Formula & Symmetry & Case & Functional & Surface energy [J/m2] \\
\hline
Nb$_2$S$_5$(100) surface & C2, #5 & 7.8 Å slab & PBE & 0.0 \\